DFT results

At the r2SCAN-D4//ωB97X-D3(BJ) level, gaseous AuMe3(PMe3) (name: trimethyl(trimethylphosphine)gold) (remark: not checked against measurements; the ion is at best metastable; a dipole-bound anion wouldn't show in this basis) shows an AEA to a weakly bound anionic complex of fragments of -0.17 eV.
At the CCSD(T)//ωB97X-D3(BJ) level, the gas-phase ion-pair formation e⁻ + CH2(SiMe3)2 → (CH3)3SiCH2Si(CH2)(CH3)2⁺ (rearranged) + H⁻ + e⁻ (parent molecule: bis(trimethylsilyl)methane) (remark: not checked against measurements) shows a 0 K thermochemical threshold energy of 9.50 eV.
At the LDA on r2SCAN+rVV10 geometries level, tantalum substituting for titanium at the 180-degree domain wall on (100) in tetragonal PbTiO₃ (with a and b clamped to SrTiO3, charge +1, defect at (0.5, 0.5, 0.5) of the non-polar parent's cell, one defect per 65 Å² of wall) (remark: not checked against measurements; uncorrected for its images' field, which can attract the wall) shows a domain-wall binding energy of the defect (positive = bound) of 0.037 eV and a magnitude of ΔE between the domains on either side of the wall of 0.002 eV.
At the B2GP-PLYP-D3(BJ)//ωB97X-D3(BJ) level, the gas-phase ion-pair formation e⁻ + MoCpCl(CO)2 → MoCp(CO)2⁺ + Cl⁻ + e⁻ (remark: not checked against measurements; a ground state's spin is unsure) shows a 0 K thermochemical threshold energy of 7.52 eV.
According to HSE06-D3(BJ)//r2SCAN+rVV10, the reaction Sn(acac)* + F* + Hacac(g) → Sn(acac)2* + HF(g) at a top Sn atom (originally bonded to 5 O and 1 F) on fluorinated rutile SnO₂ (110) facet with 9.3 × 10¹⁴ F atoms/cm² (1.29 nm² cell) (remark: not checked against measurements; a state may be metastable; sensitive to the slab's thickness) has a reaction energy ΔE for taking up the ligand of 0.99 eV.
At the PBEsol + Landauer transport level, the Cl-decorated Σ5(001) twist GB in fcc-Rh (substituting for Rh, 2.77 solute atoms per nm²) (remark: the same calculation in r2SCAN missed its lab check on pure metals' clean boundaries; may not be converged) shows an added area-specific resistance vs. the undoped boundary of 0.116 fΩ m², a resistance–area product (RA) of 0.537 fΩ m², an average electron reflection coefficient of 55.9 % and a Landauer G/A of 1.041 ×10¹⁵ S/m².
At the DFT (r2SCAN) level, an O vacancy holding one H (charge 0; as H on metal; the missing O was bonded to 2 In and 2 Zn; nearest metals Zn at 1.9 Å, In at 2.0 Å, Zn at 2.0 Å, In at 2.5 Å and In at 3.5 Å) in amorphous phase of In-Ga-Zn-O with 2:1:3 cation stoichiometry (remark: not checked against measurements; a learned potential made the glass; it may ionize in a larger cell; this form is never the stable one in HSE06) shows an overall ESR hyperfine broadening from In, Ga and H nuclei (standard deviation σ) of 519.3 mT, a square root of the second central moment of the full EPR spectrum due to In, Ga and H hyperfine interactions without the nucleus contributing most of 21.4 mT and a participation ratio P of the spin distribution (~160-atom cell, whole cell = 1) of 0.040.
According to one-shot HSE06 on r2SCAN+rVV10 orbitals and geometries, a free-standing Hf₀.₅Zr₀.₅O₂ slab (parent phase: monoclinic P21/c, orientation: (101), cation layers: 7) (Hf and Zr in alternate planes, bare) (remark: not checked against measurements; the k-mesh can miss a band edge) has a mean ionization potential (IP) of the top and bottom surfaces of 7.19 eV, a mean electron affinity of the two faces of 1.48 eV and a computed bandgap energy (counting any surface states) of 5.71 eV.
According to harmonic transition-state theory on rev-vdW-DF2, the reaction SiH3SiH2SiH2* → SiH2SiH2* + SiH3* on Si-terminated hexagonal MoSi2(10-11) (remark: this method missed its lab check on barriers; a bond is so stretched that an adsorbate may be little more than its pieces; only an estimate, as no saddle converged; further bonds break past the saddle) has a log10 of the rate constant of the forward reaction in s⁻¹ at 200 °C of 4.2, a log10 of the rate constant of the forward reaction in s⁻¹ at 300 °C of 5.7 and a log10 of the rate constant of the forward reaction in s⁻¹ at 400 °C of 6.8.
According to optB86b-vdW, a parallel bilayer of PtSe2 in AbC BcA stacking (sites lettered from the bottom, anions in capitals) (remark: not checked against measurements) has an interlayer shear mode of rigid layers of 11.5 cm-1 and a layer-breathing mode (LBM) frequency for rigid layers of 26.3 cm-1.
According to PBEsol on r2SCAN geometries, Niᵢ diffusion in TiC (titanium(IV) carbide) in Fm-3m (remark: not checked against measurements) has a migration energy for three-dimensional diffusion of 1.46 eV and a solution energy at the highest saddle point, relative to bulk Ni of 6.53 eV.
According to r2SCAN+rVV10, the etch step *NbBr + *Br → NbBr2(g) (the Nb is an adatom, and takes Br from the terrace) on (110) surface of niobium carrying 0.8 Br per nm² on the terrace (1.23 nm² cell) (remark: not checked against measurements; the open-shell product is less sure) has an Ea,overall (largest rise from any state to a later one, incl. desorption) of 5.85 eV.